## Ca2 La1 O6 Ru1 (11-1) surface (Pc)
DFT-r2SCAN results
remark: may be polar
surface energy σ: 1.31 J/m^2

## Bi2 Sc3 Te1 (001) surface (I4/mmm)
DFT-r2SCAN results
surface energy σ: 0.49 J/m^2

## Si2BP (I-42d), (101) surface
r²SCAN+rVV10 results
surface energy σ: 1.97 J/m^2

## Pt3Ge2 (Cmcm), (100) surface
DFT-r2SCAN results
surface energy σ: 1.13 J/m^2

## As3 Ga5 Ge1 Te1 (111) surface (P1)
r²SCAN+rVV10 results
surface energy σ: 0.87 J/m^2

## B6 Ta5 (151) surface (Cmmm)
DFT-r2SCAN results
surface energy σ: 3.19 J/m^2

## Mg3ZnTe4 (I-42m), (110) surface
r²SCAN+rVV10 results
surface energy σ: 0.46 J/m^2

## CdI2-type GeI<sub>2</sub> (0001) surface (P-3m1)
r²SCAN+rVV10 results
surface energy σ: 0.11 J/m^2

## Ag2 Ge1 Mg1 Te4 (001) surface (I-42m)
DFT-r2SCAN results
remark: may be polar
surface energy σ: 0.67 J/m^2

## Cd1 Mg2 Se4 Zn1 (103) surface (I-42m)
r²SCAN+rVV10 results
surface energy σ: 0.71 J/m^2

## A15 V3Sb (Pm-3n), (310) surface
DFT-r2SCAN results
surface energy σ: 2.28 J/m^2

## In3 S6 Sb1 (001) surface (P2<sub>1</sub>/m)
r²SCAN+rVV10 results
surface energy σ: 0.35 J/m^2

## OsSbS (P21/c), (100) surface
r²SCAN+rVV10 results
surface energy σ: 1.71 J/m^2

## Al4 Cu1 In1 S8 (0001) surface (R3m)
DFT-r2SCAN results
remark: may be polar
surface energy σ: 0.62 J/m^2

## B1 Ba3 Bi1 O3 (0001) surface (P6<sub>3</sub>/mmc)
r²SCAN+rVV10 results
remark: may be polar
surface energy σ: 0.81 J/m^2

## Cs1 K1 Te1 (103) surface (P4/nmm)
r²SCAN+rVV10 results
surface energy σ: 0.28 J/m^2